Computed values

Pd5In3 in Pbam, r2SCAN structure, axes c < a < b by LAK => (ρ₀λ)_a, constant mean free path 16.7 ×10⁻¹⁶ Ω m², (ρ₀λ)_b, constant mean free path 16.0 ×10⁻¹⁶ Ω m², c-axis ρ₀λ figure of merit in the constant-mean-free-path approximation 13.8 ×10⁻¹⁶ Ω m², constant-mean-free-path ρλ (harmonic mean over the three principal axes) 15.4 ×10⁻¹⁶ Ω m²